Simulation summary

At the PET-MAD-S 1.6 (machine-learned potential) level, CdZnTe2 (space group P3m1, #156) (-0.75% uniaxial strain along [11-20]) shows a strain energy of 0.257 meV atom⁻¹ and a uniaxial stress σ (positive in tension) of -0.343 GPa.
According to CHGNet 0.3.0 (machine-learned potential), Ta5NbC6 (space group Pmmm, #47) (+3% biaxial strain in the (001) plane) has a strain energy of 16.61 meV atom⁻¹ and a mean in-plane stress σ_∥ (positive = tensile) of 8.372 GPa.
At the SevenNet-0 (machine-learned potential) level, Li2CoMn3O8 (space group R3m, #160) (+0.5% biaxial strain in the (0001) plane) shows a strain energy of 0.354 meV atom⁻¹ and a mean in-plane stress σ_∥ (positive = tensile) of 1.102 GPa.
According to r2SCAN meta-GGA, ZnCdGeSiO6 (space group R3, #146) (+2% uniaxial strain along [0001]) has a strain energy of 1.972 meV atom⁻¹ and a uniaxial stress σ (positive in tension) of 3.200 GPa.
At the MACE-MPA-0 (machine-learned potential) level, Cd2SSe (space group P3m1, #156) (-3.6% biaxial strain in the (0001) plane) shows a strain energy of 18.18 meV atom⁻¹ and a mean in-plane stress σ_∥ (positive = tensile) of -2.951 GPa.
At the GFN1-xTB (tight binding) level, BN (space group Fmm2) (+2.4% uniaxial strain along [100], other dimensions held) shows a strain energy of 13.29 meV atom⁻¹ and a uniaxial stress σ (positive in tension) of 18.66 GPa.
At the DFT (PBE) level, KLaTi2O6 (space group Pmm2, #25) (-2.4% uniaxial strain along [001]) shows a strain energy of 2.140 meV atom⁻¹ and a uniaxial stress σ (positive in tension) of -2.284 GPa.
According to PET-OMAD-S (machine-learned potential), TiNb2N3 (space group P4/mmm, #123) (+1.12% shear strain between [110] and [001]) has a strain energy of 0.470 meV atom⁻¹ and a τ of 1.254 GPa.
At the PET-OMat-S (machine-learned potential) level, Al5GaN6 (space group P31m, #157) (-4.5% uniaxial strain along [0001], other dimensions held) shows a strain energy of 25.11 meV atom⁻¹ and a uniaxial stress σ (positive in tension) of -16.24 GPa.
According to DFT-LDA, rutile germanium oxide (space group P42/mnm, #136) (+1% uniaxial strain along [100]) has a strain energy of 0.446 meV atom⁻¹ and a uniaxial stress σ (positive in tension) of 1.669 GPa.
At the PET-OMat-S (machine-learned potential) level, Mg2ZnO3 (space group P-3m1) (-2.4% biaxial strain in the (0001) plane) shows a strain energy of 13.03 meV atom⁻¹ and a mean in-plane stress σ_∥ (positive = tensile) of -9.203 GPa.
According to PET-OMat-S (machine-learned potential), PtInAl (space group F-43m, #216) (+3.6% biaxial strain in the (001) plane) has a strain energy of 18.84 meV atom⁻¹ and a mean in-plane stress σ_∥ (positive = tensile) of 4.141 GPa.
According to PBE+D3(BJ), In2SeS (space group R3m) (-0.75% biaxial strain in the (0001) plane) has a strain energy of 0.819 meV atom⁻¹ and a mean in-plane stress σ_∥ (positive = tensile) of -0.626 GPa.
At the PET-OMat-S (machine-learned potential) level, α-manganese(II) telluride (-3% biaxial strain in the (0001) plane) (remark: doubtful: it relaxed to a cell whose proportions differ from the given one's by over 8%) shows a strain energy of 5.703 meV atom⁻¹ and a mean in-plane stress σ_∥ (positive = tensile) of -1.542 GPa.
According to DFT (PBE), Pb2AlNbO6 (space group P4/mmm) (-1% biaxial strain in the (001) plane) has a strain energy of 2.743 meV atom⁻¹ and a mean in-plane stress σ_∥ (positive = tensile) of -3.308 GPa.
At the r2SCAN meta-GGA level, Cu2InGaO4 (space group C2/m, #12) (-1% uniaxial strain along [001]) shows a strain energy of 0.705 meV atom⁻¹ and a uniaxial stress σ (positive in tension) of -1.840 GPa.
According to DFT (PBEsol), CuAu-ordered GaAlAs2 (space group P-4m2) (-2% biaxial strain in the (001) plane) has a strain energy of 6.640 meV atom⁻¹ and a mean in-plane stress σ_∥ (positive = tensile) of -2.359 GPa.
At the EAM (force field) level, FeCoPdNi (space group Pmmm, #47) (+1.5% uniaxial strain along [010]) shows a strain energy of 0.635 meV atom⁻¹ and a uniaxial stress σ (positive in tension) of 1.143 GPa.
At the PET-OMAD-S (machine-learned potential) level, ScNbSi (space group Fmmm) (+2.25% shear strain between [001] and [010]) shows a strain energy of 1.740 meV atom⁻¹ and a τ of 1.466 GPa.
According to PET-MAD-S 1.6 (machine-learned potential), CdZn3Te4 (space group Amm2, #38) (+2.4% uniaxial strain along [001]) has a strain energy of 2.018 meV atom⁻¹ and a uniaxial stress σ (positive in tension) of 0.902 GPa.
At the DFT (PBEsol) level, a 2D slab of thallium gallium sulfide (-1% biaxial strain in its plane) shows a strain energy of 1.804 meV atom⁻¹ and an avg. in-plane σ_2D (tension > 0) of -0.872 N/m.
At the MACE-MPA-0 (machine-learned potential) level, BaSrRu2O6 (space group P4/mmm, #123) (-1.5% biaxial strain in the (100) plane) shows a strain energy of 3.965 meV atom⁻¹ and a mean in-plane stress σ_∥ (positive = tensile) of -3.340 GPa.
At the DFT (PBEsol) level, Zn5S3Te2 (space group R3m) (-1% uniaxial strain along [11-20]) shows a strain energy of 0.765 meV atom⁻¹ and a uniaxial stress σ (positive in tension) of -0.801 GPa.
At the DFT (PBE) level, IrCo3Si4 (space group R3, #146) (-3% biaxial strain in the (0001) plane) shows a strain energy of 26.68 meV atom⁻¹ and a mean in-plane stress σ_∥ (positive = tensile) of -12.46 GPa.
At the DFT (PBEsol) level, In3GaP2As2 (space group Cm, #8) (+1.5% biaxial strain in the (001) plane) shows a strain energy of 3.363 meV atom⁻¹ and a mean in-plane stress σ_∥ (positive = tensile) of 1.503 GPa.
At the PET-OMAD-S (machine-learned potential) level, GeCSe4 (space group Cc) (+1.12% shear strain between [100] and [010]) shows a strain energy of 0.133 meV atom⁻¹ and a τ of 0.168 GPa.
According to DFT (PBEsol), Hf2GeSiO8 (space group I-4, #82) (-0.8% biaxial strain in the (001) plane) (remark: doubtful) has a strain energy of 2.195 meV atom⁻¹.
According to DFT (PBEsol), Si8C7Ge (space group Pm, #6) (+2% biaxial strain in the (100) plane, other dimensions held) (remark: doubtful) has a strain energy of 11.69 meV atom⁻¹.
At the MACE-MPA-0 (machine-learned potential) level, Lu2TaNbO8 (space group P2) (-1.2% biaxial strain in the (010) plane) shows a strain energy of 3.418 meV atom⁻¹ and a mean in-plane stress σ_∥ (positive = tensile) of -3.713 GPa.
According to PET-OMat-S (machine-learned potential), Ti2SiGe (space group Pmmm, #47) (+2.25% shear strain between [001] and [010]) has a strain energy of -0.024 meV atom⁻¹ and a τ of -0.088 GPa.
At the DFT (PBEsol) level, paraelectric LN (+3% uniaxial strain along [1-100], other dimensions held) shows a strain energy of 7.434 meV atom⁻¹ and a uniaxial stress σ (positive in tension) of 7.872 GPa.
At the MACE-MPA-0 (machine-learned potential) level, MnOTe (space group Imm2) (+2% biaxial strain in the (001) plane, other dimensions held) (remark: doubtful) shows a strain energy of 3.344 meV atom⁻¹ and a mean in-plane stress σ_∥ (positive = tensile) of 1.156 GPa.